With rVV10, we obtain for triclinic C6H4F8N2O6 (P-1, No. 2) (remark: doubtful) an electron effective mass m* of 7.67 mₑ.
Calculations on tetragonal Li5PSe (P4/mmm, No. 123) (keeping the Li5PS lattice) with MS2 yield an electron effective mass m* of 0.47 mₑ.
With DFT (r2SCAN), we obtain for cubic As4S8Si (F-43m, No. 216) (P = 4.5 GPa) an electron effective mass m* of 0.34 mₑ.
Calculations on tetragonal aluminum telluride (Al2Te3) (I41md, No. 109) with mBEEF yield an electron effective mass m* of 0.44 mₑ.
With rVV10, we obtain for triclinic C28H12F4N4O2S2 (P-1, No. 2) (P = 2 GPa) (remark: doubtful: the cell isn't fully relaxed) an electron effective mass m* of 1.43 mₑ.
With rev-vdW-DF2, we obtain for monoclinic arsenic monoselenide (AsSe) (P21/c, No. 14) (P = 4 GPa) an electron effective mass m* of 0.33 mₑ.
With LAK, we obtain for monoclinic GaLiSTe (Cc, No. 9) an electron effective mass m* of 0.57 mₑ.
With LDA+SOC, we obtain for hexagonal tungsten disulfide (WS2) (P-6m2, No. 187) an electron effective mass m* of 0.56 mₑ.
With DFT (PBEsol), we obtain for tetragonal ordered Mg0.5Cd0.5TlF3 (P4/mmm, No. 123) (P = 12 GPa) an electron effective mass m* of 0.41 mₑ.
Calculations on rhombohedral ordered Sn2.5Si0.5N4 (R-3m, No. 166) (keeping the Sn5GeN8 lattice) with AK13 yield an electron effective mass m* of 0.13 mₑ.
With DFT (r2SCAN), we obtain for rhombohedral Al4AsGa3P6 (R3m, No. 160) an electron effective mass m* of 0.35 mₑ.
Calculations on monoclinic Mg3In2P4 (magnesium indium phosphide) (C2/c, No. 15) (P = 6 GPa) with DFT (PBEsol) yield an electron effective mass m* of 0.36 mₑ.
With HSE06+D3(BJ), we obtain for triclinic C7H5NO5 (P-1, No. 2) an electron effective mass m* of 3.23 mₑ.
With rev-vdW-DF2, we obtain for tetragonal sulfur trioxide (SO3) (P-421c, No. 114) (P = 1 GPa) an electron effective mass m* of 0.78 mₑ.
With optB88-vdW, we obtain for tetragonal ordered Mg0.4Cd0.2Zn0.4Se (I-4m2, No. 119) an electron effective mass m* of 0.14 mₑ.
With hybrid DFT (HSE06), we obtain for rhombohedral Cu2ScInO4 (copper scandium indium oxide) (R-3m, No. 166) an electron effective mass m* of 0.61 mₑ.
With DFT (r2SCAN), we obtain for monoclinic SnWO5 (tin tungsten oxide) (C2, No. 5) (uniaxial strain ε = +1% along [010]) an electron effective mass m* of 1.32 mₑ.
Calculations on monoclinic BBaS4Y (C2/m, No. 12) with DFT (PBEsol) yield an electron effective mass m* of 0.62 mₑ.
With r²SCAN+rVV10, we obtain for trigonal ordered SnTe0.25S1.75 (P3m1, No. 156) ((0001) in-plane biaxial strain of +1.5%) an electron effective mass m* of 0.45 mₑ.
Calculations on RbLaSe2 (R-3m) with DFT-LDA yield an electron effective mass m* of 0.55 mₑ.
With DFT (r2SCAN), we obtain for monoclinic carbon dioxide (CO2) (C2/c, No. 15) (P = 6 GPa) an electron effective mass m* of 0.69 mₑ.
With DFT (PBEsol), we obtain for Sr2Bi2O2Se3 (C2/m) (-1.5% biaxial strain in the (001) plane) an electron effective mass m* of 0.44 mₑ.
With HSE06+D3(BJ), we obtain for monoclinic arsenic monosulfide (AsS) (C2/c, No. 15) (P = 1.5 GPa) (remark: doubtful) an electron effective mass m* of 0.53 mₑ.
With DFT (r2SCAN), we obtain for CaNiCl6 (R-3) an electron effective mass m* of 2.88 mₑ.